Computed values

1. MoSi2P2Te2 (P-6m2): an independent-particle absorption spectrum (r2SCAN+rVV10, shifted to HSE06's gap) optical anisotropy Δn (589 nm) 1.183, refractive index at a wavelength of 589 nm 4.28, computed absorption onset offset E_onset − E_g 0.72 eV
2. Si2(CN2)N2 (Aea2): an independent-particle absorption spectrum (r2SCAN+rVV10, shifted to HSE06's gap) optical anisotropy Δn (589 nm) 0.489, refractive index at a wavelength of 589 nm 1.86, computed absorption onset offset E_onset − E_g 0.26 eV
3. Zn4Al4Mo3O16 (P63mc): an independent-particle absorption spectrum (r2SCAN, shifted to HSE06's gap) optical anisotropy Δn (589 nm) 0.274, refractive index at a wavelength of 589 nm 2.34
4. PbCl2-type stannous chloride: an independent-particle absorption spectrum (r2SCAN+rVV10, shifted to HSE06's gap) optical anisotropy Δn (589 nm) 0.104, refractive index at a wavelength of 589 nm 2.29, computed absorption onset offset E_onset − E_g 0.26 eV
5. Cs2ScGaBr6 (Fm-3m): an independent-particle absorption spectrum (r2SCAN+rVV10, shifted to HSE06's gap) optical anisotropy Δn (589 nm) 0.000, refractive index at a wavelength of 589 nm 2.03, computed absorption onset offset E_onset − E_g 0.13 eV
6. Ba3ReN4F (I4/mcm): an independent-particle absorption spectrum (r2SCAN, shifted to HSE06's gap) optical anisotropy Δn (589 nm) 0.116, refractive index at a wavelength of 589 nm 2.43, computed absorption onset offset E_onset − E_g 0.31 eV
7. ThCl4 (I41/a): an independent-particle absorption spectrum (r2SCAN+rVV10, shifted to HSE06's gap) optical anisotropy Δn (589 nm) 0.058, refractive index at a wavelength of 589 nm 1.96, computed absorption onset offset E_onset − E_g 0.12 eV
8. Si2P6O3F2 (P2): an independent-particle absorption spectrum (r2SCAN+rVV10, shifted to HSE06's gap) optical anisotropy Δn (589 nm) 0.634, refractive index at a wavelength of 589 nm 2.20, computed absorption onset offset E_onset − E_g 0.00 eV
9. Y6PtI10 (P-1): an independent-particle absorption spectrum (r2SCAN+rVV10, shifted to HSE06's gap) optical anisotropy Δn (589 nm) 0.221, refractive index at a wavelength of 589 nm 2.20, computed absorption onset offset E_onset − E_g 0.14 eV
10. Hg2Mo2O7 (P-1): an independent-particle absorption spectrum (r2SCAN, shifted to HSE06's gap) optical anisotropy Δn (589 nm) 0.359, refractive index at a wavelength of 589 nm 2.31, computed absorption onset offset E_onset − E_g 0.21 eV
11. GaO (Pbca): an independent-particle absorption spectrum (r2SCAN+rVV10, shifted to HSE06's gap) optical anisotropy Δn (589 nm) 0.163, refractive index at a wavelength of 589 nm 2.06, computed absorption onset offset E_onset − E_g 0.02 eV
12. Hg4SiS6 (Cc): an independent-particle absorption spectrum (r2SCAN+rVV10, shifted to HSE06's gap) optical anisotropy Δn (589 nm) 0.123, refractive index at a wavelength of 589 nm 2.91, computed absorption onset offset E_onset − E_g 0.05 eV